When a substitutional Tl impurity at the In site (Tl_In) in monoclinic InLa3Mg2 (C2/m, No. 12) (1-in-4 replacement) is calculated with HSE06, the density of states within about 0.4 eV of the Fermi level is 0.789 states/eV per atom. We ran LAK on a (0 1 0)-oriented surface of monoclinic Sn6S2SeTe3 (C2/m, No. 12) (film thickness 19.3 Å) and found that its work function is 3.9 eV. We ran PBEsol on a (0 1 0)-oriented surface of triclinic GaCsCl3 (P-1, No. 2) (film thickness 19.9 Å) and found that its surface energy is 0.1 J/m². We ran PET-MAD-S 1.6 (machine-learned potential) on the (10-10) surface of Sc3IrGa5 (P-62m) (17.1 Å film) and found that its surface energy is 1.6 J/m².